Q: What does r2SCAN+rVV10 give for a (111)-oriented surface of Al₃Ni (Pm3̄m, #221) (11.1 Å film)?
A: The density of states within about 0.2 eV of the Fermi level is 0.353 states/eV per atom.

Q: What does DFT-PBE give for a (110)-oriented surface of MoSi2-type Au₂Al (I4/mmm, #139) (7.0 Å film)?
A: The density of states within about 0.2 eV of the Fermi level is 0.312 states/eV per atom.